Crystal, Space group, Functional, Result
Tutton salt Tl2Cu(SeO4)2·6H2O, -, r2SCAN, gap slope with pressure -86.7 meV/GPa; computed gap slope with log volume 2.19 eV; computed least direct gap slope with log volume 1.90 eV; hydrostatic bulk modulus 25.2 GPa
Mn3AsN, "I4/mcm, #140", r2SCAN, "electrons per atom (filled shells, Mn 3d) 5.4; band centre from the Fermi level (filled shells, Mn 3d) -3.56 eV; electrons per atom (filled shells, As 4s) 1.7; band centre from the Fermi level (filled shells, As 4s) -11.98 eV; electrons per atom (filled shells, As 4p) 4.3; band centre from the Fermi level (filled shells, As 4p) -4.01 eV"
PbLa3I3, "I4_132, #214", r²SCAN+rVV10, colour CIELAB (L*) 58; colour CIELAB (a*) -3; colour CIELAB (b*) 3; colour CIELAB (C*) 5
La3Ge3Si, Imm2, r2SCAN, "electrons per atom (filled shells, La 5d) 2.2; band centre from the Fermi level (filled shells, La 5d) -2.00 eV; electrons per atom (filled shells, La 4f) 0.1; band centre from the Fermi level (filled shells, La 4f) -1.59 eV; electrons per atom (filled shells, Ge 4s) 1.3; band centre from the Fermi level (filled shells, Ge 4s) -8.68 eV"
Ba2Ga3Al4Sn, "P-4m2, #115", r2SCAN, states at Fermi level with spin-orbit coupling 0.23 per eV per atom
HfZrRh2Sb2, "R3m, #160", r²SCAN with spin–orbit coupling, valence split off energy 0.11 eV; valence spin splitting 7 meV; conduction spin splitting 3 meV; conduction spin splitting coefficient α 0.13 eV Å
Ni2Co3Te3O16, "Cm, #8", r²SCAN+U shifted to the HSE06 gap, computed onset above band gap 0.29 eV; onset of direct absorption at 10 per μm 2.17 eV; direct absorption at 589 nm 7.9 per μm; efficiency of an ideal solar cell 0.5 μm thick by direct absorption 23.6 %
Sr3PtAl3Ge2, "P-62m, #189", r2SCAN, formation energy -0.7 eV per atom
Cs3BaGe2Br9, "P-3m1, #164", r²SCAN+rVV10 shifted to the HSE06 gap, onset of direct absorption at 1 per μm 2.92 eV; computed onset above band gap 0.06 eV; onset of direct absorption at 10 per μm 3.21 eV; direct absorption at 589 nm 0.00 per μm; efficiency of an ideal solar cell 0.5 μm thick by direct absorption 5.6 %
TiAlGe, P4/nmm, r2SCAN, plasma frequency 3.23 eV; rms Fermi velocity 3.66 ×10⁵ m/s; resistivity times mean free path 18.4 ×10⁻¹⁶ Ω m²; lowest plasma frequency 1.97 eV; highest plasma frequency 3.71 eV; resistivity times mean free path along best axis 14.5 ×10⁻¹⁶ Ω m²
Y4Rh5In, "P4/mmm, #123", r2SCAN, formation energy -0.8 eV per atom
La3Pt3Ga8, "C2/m, #12", r2SCAN, states at the Fermi level per eV per atom of its element (La 5d) 0.53; states at the Fermi level per eV per atom of its element (La 4f) 0.089; states at the Fermi level per eV per atom of its element (Pt 5d) 0.21; states at the Fermi level per eV per atom of its element (Ga 4s) 0.045; states at the Fermi level per eV per atom of its element (Ga 4p) 0.28
Ca2GaTaO6, "C2/m, #12", r2SCAN, electron density of states mass 0.85 m_e; effective density of conduction states at 300 K 2e+19 per cm³; distance to the next conduction band 0.28 eV; hole mass 1.9 m_e; hole density of states mass 3.2 m_e; effective density of valence states at 300 K 1.5e+20 per cm³
CrVMoO6, "P4_2nm, #102", r²SCAN+U, volume 10 Å³ per atom
C14H8Cd3N10S6, "P-1, #2", r²SCAN+rVV10, nearest neighbours (C–H) 1.08 Å; nearest neighbours (C–N) 1.17 Å; nearest neighbours (C–S) 1.63 Å; nearest neighbours (Cd–N) 2.24 Å
CaNiSi, P21/c, r2SCAN, elastic constant (C46) -6.8 GPa
Fe2Ni3Pt2, "C2/m, #12", r2SCAN, states at Fermi level with spin-orbit coupling 0.90 per eV per atom; cohesive energy with spin-orbit coupling 4.92 eV/atom
Fe2Pt, "Fd-3m, #227", r²SCAN with spin–orbit coupling, "orbital moments (spins along a, Fe) 0.047 μB; orbital moments (spins along a, Pt) 0.059 μB"
C12H10N2O5Pb, "Cc, #9", r²SCAN+rVV10, bulk over shear modulus 2.76; longitudinal sound speed 3.50 km/s; transverse sound speed 1.73 km/s; mean sound speed 1.94 km/s; Debye temperature 263 K; minimum lattice thermal conductivity 0.80 W/(m K)
PdAg6Au, "P-6m2, #187", r2SCAN, resistivity times mean free path along worst axis 13.6 ×10⁻¹⁶ Ω m²
Mn2Co2Ni2InGa, P-4m2, r2SCAN, net magnetic moment 1.3 μB per atom
La2Fe14C, "P4_2/mnm, #136", r2SCAN, site moments (C) -0.19 μB
Ga3Al5, "Fmmm, #69", r2SCAN, colour CIELAB (L*) 97; colour CIELAB (a*) 0.00; colour CIELAB (b*) -1; colour CIELAB (C*) 1
K3Hg2Cl7, "I4/mmm, #139", r²SCAN+rVV10, electron density of states mass 0.54 m_e; effective density of conduction states at 300 K 1e+19 per cm³; distance to the next conduction band 1.56 eV; hole mass 1.2 m_e; hole density of states mass 10 m_e; effective density of valence states at 300 K 8.1e+20 per cm³
Na3CeY2S6, "C2/m, #12", r2SCAN, formation energy -2.1 eV per atom
K4P4O12·2H2O, "P-1, #2", r2SCAN, elastic constant (C11) 36.5 GPa; elastic constant (C12) 17.3 GPa; elastic constant (C13) 20.1 GPa; elastic constant (C22) 37.4 GPa; elastic constant (C23) 25.0 GPa; elastic constant (C33) 43.2 GPa
PbZrO4, "I4_1md, #109", r2SCAN, mean electron effective mass 0.31 electron masses
Ca2SiSe4, Pnma, r²SCAN+rVV10, formation energy -1.5 eV per atom
Ta6NiRh, Pm-3, r2SCAN, absorption of a small sphere in water (400 to 700 nm) 9.1 μm²/μm³; absorption of a small sphere in water (700 to 1350 nm) 2.8 μm²/μm³
HgAl2Te3S, "P1, #1", r²SCAN+rVV10, volume 30 Å³ per atom
Tl5AcSe4, "C2/m, #12", r²SCAN+rVV10, hole mass (along b) 0.24 m_e; hole mass (at 7° from the normal to the ab plane) 0.33 m_e; hole mass (at 7° from a) 5.3 m_e
Rb2AuH, Cmcm, r²SCAN+rVV10 shifted to the HSE06 gap, refractive index at 589 nm (along a) 2.38; refractive index at 589 nm (along b) 2.72; refractive index at 589 nm (along c) 2.61